{"compound": "O(2×2)/Ru(0001) surface with hcp-site O at 1/4 ML coverage", "system": "Hf atom (in C6H18HfN3; bonded to 3 N, and to O and 2 Ru of the surface) of the adsorbed product of the step Hf(NMe2)4 → Hf(NMe2)3* + NMe2*, adsorption density 0.99 nm⁻²", "method": "PBEsol ΔSCF on r2SCAN+rVV10 geometries", "remark": "not checked against measurements; the product may have lower forms; less sure for a transition metal in a compound", "core-level Hf 4f7/2 binding-energy shift (relative to Hf bonded to 4 N in gaseous Hf(NMe2)4, after adding the adsorbate-free surface's work function) [eV]": 0.24}
{"compound": "amorphous Al2O3 with 7.2 OH per nm²", "system": "MoO2Cl2 adsorbed on a full inhibitor layer of butyltrihydroxysilane (bound by Si(nBu)(OH)3 + OH* → SiC4H11O3* + H2O; 3.6 per nm²), 1.11 nm² cell", "method": "transition-state theory on HSE06-D3(BJ)//r2SCAN+rVV10", "remark": "not checked against measurements; one patch of a glass that a learned potential made; the slab has a lower form; with estimated vibrations", "Arrhenius activation energy of molecular desorption (400 °C) [eV]": 0.75, "log10 of the rate constant of molecular desorption in s⁻¹ (250 °C)": 10.0, "log10 of the rate constant of molecular desorption in s⁻¹ (400 °C)": 11.6, "log10 of the rate constant of molecular desorption in s⁻¹ (550 °C)": 12.6}
{"compound": "OSG (SiCOH) with a Si-CH2-Si to Si-O-Si ratio of 1:3 (Si32C16O48H32 cell)", "system": "one CH4 molecule, transition state at the bottleneck of one cell, ring of 8 Si, 3 C and 5 O atoms, centered 1.76 Å from the nearest atom of the unperturbed glass, shortest contact H–H 1.90 Å", "method": "r2SCAN+rVV10", "remark": "the glass is a bond-switching model", "harmonic wavenumber of the guest with the glass held still (7th highest mode) [cm-1]": 1330, "harmonic wavenumber of the guest with the glass held still (8th highest mode) [cm-1]": 1330, "harmonic wavenumber of the guest with the glass held still (9th highest mode) [cm-1]": 1310, "harmonic wavenumber of the guest with the glass held still (10th highest mode) [cm-1]": 410, "harmonic wavenumber of the guest with the glass held still (11th highest mode) [cm-1]": 360, "harmonic wavenumber of the guest with the glass held still (12th highest mode) [cm-1]": 290}
{"compound": "gas-phase dissociative electron attachment e⁻ + Si(O)Me → SiO + CH3⁻", "method": "PBE0-D3(BJ)//ωB97X-D3(BJ)", "remark": "not checked against measurements", "thermochemical threshold energy at 0 K [eV]": 1.21}
{"compound": "reaction [Al(NH2OH)(H2O)5]³⁺ ⇌ [Al(NH2OH)(OH)(H2O)4]²⁺ + H⁺ in aqueous solution", "system": "ligand, in any protonation state: hydroxylamine", "method": "ωB97M-V/SMD//B3LYP-D4 with 12 explicit outer waters", "remark": "this method missed its lab check; the method's mean absolute error on like measurements is 1.6 log units", "pKa at 25 °C": 5.8, "standard Gibbs energy of reaction at 25 °C [kJ/mol]": 33.1}
{"compound": "amorphous SiO2 with 4.1 OH per nm²", "system": "(1,3-cyclohexadiene)(p-cymene)ruthenium adsorbed on a full inhibitor layer of acetic acid (bound by AcOH + OH* → C2H3O2* + H2O; 3.4 per nm²), less one molecule per cell,, 1.45 nm² cell", "method": "r2SCAN+rVV10", "remark": "one patch of a glass that a learned potential made; the slab has a lower form", "shortest distance from the molecule's H to the surface's O [Å]": 2.46, "height of the precursor's Ru above the undisturbed layer's top heavy atom [Å]": 0.2, "net Bader charge of the adsorbed molecule [e]": 0.02}
{"compound": "reactant complex of the gas-phase abstraction Ni(tmeda)Cl2 + SiH3 → Ni(tmeda)Cl + SiH3Cl", "system": "doublet; tmeda: tetramethylethylenediamine", "method": "PBE0-D3(BJ)//ωB97X-D3(BJ)", "remark": "not checked against measurements", "enthalpy at 298 K relative to the separated reactants [kJ/mol]": -110.2}
{"compound": "hydroxylated monoclinic HfO2(-111) surface (2.3 terminal OH/nm², 2.3 bridging OH/nm²)", "system": "Hf atom (in C9H24HfN3O3; bonded to 3 N, and to 2 O of the surface) of the adsorbed product of the step O-Hf(NEtMe)3* + O3 → O-Hf(NEtMe)2(NMeCHMe-OOOH)* (earlier: Hf(NEtMe)4 binds at O-H and loses NEtMe as HNEtMe), adsorption density 0.76 nm⁻²", "method": "r2SCAN ΔSCF on r2SCAN+rVV10 geometries", "remark": "its lab check passed, but had no case like this; the product may have lower forms; less sure for a transition metal in a compound", "core-level Hf 4f7/2 binding-energy shift (relative to the substrate's own line) [eV]": -0.50, "initial-state part of the Hf 4f7/2 shift (relative to the substrate's own line) [eV]": -0.48, "final-state (screening) part of the Hf 4f7/2 shift (relative to the substrate's own line) [eV]": -0.02}
{"compound": "reaction Ir(MeCp)* + O* → Ir* + cyclo[C(CH3)(O)CHCHCHCH]* on Ir(211)", "method": "RPBE//rev-vdW-DF2", "remark": "the saddle is only one stage's, and another may be higher; the barrier may be too low, as DFT didn't follow the whole path; DFT didn't follow the whole path", "activation barrier from the separately adsorbed reactants [eV]": 3.28}
{"compound": "reaction Ti(N(CH3)2)3(Cp)* → Ti(N(CH3)2)2(Cp)* + N(CH3)2* on N/Ti-terminated TiN(100)", "method": "RPBE//rev-vdW-DF2", "energy of the transition state relative to the gas-phase reactant [eV]": 2.94}
{"compound": "titanium-doped ZrO2 in the polar Pca2_1 phase, Ti on 6.25% of cation sites", "system": "one Zr30Ti2O64 quasi-random supercell as a single-domain (111) film, equibiaxial strain of -3%, Voigt axes set with 1 on the long axis and 3 on the polarization vector counted from the fluorite structure", "method": "GGA-PBEsol", "remark": "not checked against measurements", "elastic constant C44 [GPa]": 82, "elastic constant C55 [GPa]": 94, "elastic constant C66 [GPa]": 131}
{"compound": "SiF3I(ads) → SiF3(ads) + I(ads) on Si-terminated NiSi2(111)", "method": "harmonic transition-state theory on RPBE//rev-vdW-DF2", "log10 of the backward rate constant in s⁻¹ (300 °C, per site at unit coverages)": -0.6, "log10 of the reaction probability per collision from the gas (300 °C)": -11.1}
{"compound": "InGaZnO4 in a low-density amorphous state at 4.75 g/cm³", "system": "Ga atom (neighbours O at 1.82, 1.83 and 1.91 Å; nearest metal Zn at 2.96 Å; 1.91 Å from the defect) with the most spin in its sphere at an O vacancy (charge +1; the missing O was bonded to 1 In, 2 Ga and 1 Zn; nearest metals Ga at 1.9 Å, Ga at 2.1 Å, In at 2.3 Å, Zn at 2.5 Å and Ga at 2.9 Å)", "method": "HSE06 on r2SCAN geometries", "remark": "not checked against measurements; a learned potential made the glass; this method's Ga and In couplings were 30 to 70% too small in two measured radicals; the isotropic part lacks core polarization; this form is never the stable one in HSE06", "isotropic ⁶⁹Ga hyperfine coupling [MHz]": 2414, "principal ⁶⁹Ga hyperfine value (smallest in size) [MHz]": 2348, "principal ⁶⁹Ga hyperfine value (middle in size) [MHz]": 2348, "principal ⁶⁹Ga hyperfine value (largest in size) [MHz]": 2547}
{"compound": "non-crystalline In–Ga–Zn oxide with [In]:[Ga]:[Zn] = 4:2:3", "system": "Zn atom (bonded to 3 O and 1 H; to 4 O without the defect; 2.13 Å from the defect) at an O vacancy holding one H (charge -1; as H on metal; the missing O was bonded to 1 In, 1 Ga and 1 Zn; nearest metals Zn at 1.8 Å, In at 1.8 Å, In at 2.8 Å, In at 2.9 Å and Ga at 3.1 Å)", "method": "LAK on r2SCAN geometries", "remark": "such values missed their lab check; a learned potential made the glass; metals trap two of the electrons, and in HSE06 such forms are almost never as stable as charge +1", "quadrupole coupling C_Q of ⁶⁷Zn [MHz]": -46.6}
{"compound": "reaction Br2* → 2 Br* on Al-terminated γ-TiAl(110)", "method": "RPBE//rev-vdW-DF2", "remark": "no saddle, as the path falls straight to the products; a reactant or product has no intact minimum", "energy of the proposed path's top relative to the gas-phase reactant [eV]": -2.39}
{"compound": "the gas-phase dissociation MoCl3Br → MoCl2Br + Cl", "method": "B2GP-PLYP-D3(BJ)//ωB97X-D3(BJ)", "remark": "not checked against measurements", "bond dissociation energy at 0 K [eV]": 3.52}